First-principles data

gaseous Nb(C8H9S)5 (C8H9S has SMILES Cc1cccc(C)c1[S-]), from the crystal with space group P-1, 2 formula units per primitive cell by rev-vdW-DF2 -> dipole moment 1.35 D, mean Nb-S bond length 2.400 Å
gaseous BH(CH3)2 by ωB97X-D3(BJ) -> dipole moment 0.48 D
gaseous SiF(NH2)3, name: triaminofluorosilane by ωB97M-V without VV10//ωB97X-D3(BJ) -> dipole moment 2.15 D
isolated system of one neutral chlorine atom and one neutral osmium atom, positive sign corresponds to δ+ on Os, lowest electronic state obtained by scalar-relativistic r2SCAN -> dipole moment (0.3 Å apart) -2.74 D, dipole moment (0.35 Å apart) -3.76 D, dipole moment (0.4 Å apart) -2.75 D, dipole moment (0.45 Å apart) -2.51 D, dipole moment (0.5 Å apart) -2.26 D, dipole moment (0.6 Å apart) 0.28 D
gaseous Fe(C4H6)(CO)2, name: (butadiene)dicarbonyliron by ωB97M-V without VV10//ωB97X-D3(BJ) (remark: a ground state's spin is unsure) -> dipole moment 0.71 D
gaseous MoH(SiH(OSiH3)2)Cp2 by ωB97X-D3(BJ) -> dipole moment 4.33 D
isolated system of one neutral beryllium atom and one neutral copper atom, positive sign corresponds to δ+ on Cu, lowest electronic state obtained by scalar-relativistic r2SCAN -> dipole moment (0.8 Å apart) -0.99 D, dipole moment (0.9 Å apart) 0.19 D, dipole moment (1 Å apart) 0.34 D, dipole moment (1.1 Å apart) 0.46 D, dipole moment (1.2 Å apart) 0.57 D, dipole moment (1.3 Å apart) 0.66 D
isolated system of one neutral xenon atom and one neutral platinum atom, positive sign corresponds to δ+ on Pt, lowest electronic state obtained by scalar-relativistic r2SCAN -> dipole moment (0.4 Å apart) -3.66 D, dipole moment (0.45 Å apart) -4.55 D, dipole moment (0.5 Å apart) -1.63 D, dipole moment (0.6 Å apart) -1.99 D, dipole moment (0.7 Å apart) -2.59 D, dipole moment (0.8 Å apart) 0.52 D
gaseous Ga(C5Me5), name: (pentamethylcyclopentadienyl)gallium by ωB97M-V without VV10//ωB97X-D3(BJ) -> dipole moment 0.84 D
gaseous Al(CH2CHCH2)Cl2 by PBE0-D3(BJ) -> dipole moment 2.62 D, HOMO energy -7.35 eV, computed HOMO-LUMO gap 6.17 eV, zero-point energy 192.4 kJ/mol, standard entropy at 298 K 382 J/(mol K)
gaseous IrCp(CO)(OH2), name: aqua(carbonyl)(cyclopentadienyl)iridium by ωB97M-V without VV10//ωB97X-D3(BJ) -> dipole moment 3.16 D
gaseous MnBr2, name: manganese dibromide by ωB97M-V without VV10//ωB97X-D3(BJ) -> dipole moment 0.00 D